Calculated properties

As1 Ba2 Hg1 Sb1 (P21/m) / DFT-PBEsol / heat of formation -0.87 eV atom⁻¹